First-principles data

r2SCAN+U run on triclinic perovskite bismuth nickelate, neutral oxygen vacancy, site 2i at 0.14 0.97 0.75, O-rich finished: ΔM_tot = 0.0 Bohr magnetons
r2SCAN meta-GGA run on hafnon (hafnium silicate), fluorine-on-oxygen substitution complexed with an oxygen vacancy (remark: the host may rearrange around F_O(-1)) finished: E_bind ((F_O-V_O)′ formed from F_O′ + V_O×, positive if bound) = 0.26 eV, E_bind ((F_O-V_O)′′ formed from F_O′ + V_O′, positive if bound) = 0.45 eV, E_bind ((F_O-V_O)′′′ formed from F_O′ + V_O′′, positive if bound) = 0.06 eV
r2SCAN+rVV10 run on WTe1.933S0.067 [P63/mmc], random solid solution finished: formation energy from the elements = -0.11 eV per atom
r2SCAN meta-GGA run on SrIrIn6 [Pmma], (100) surface, ending in half a plane of In over In finished: vacuum work function = 4.02 eV